Computed values

Crystal  Symmetry  Method  Remark  Energy of mixing from AgCuIn2S4 and AgCuIn2Te4 in the I-42m structure [meV/atom]
AgCuIn2Te2S2  Fmm2  HSE06  doubtful: it includes the strain energy of another functional's geometry  43.23
AgCuIn₂Te₃S  Cm, monoclinic  HSE06  doubtful: it includes the strain energy of another functional's geometry  19.43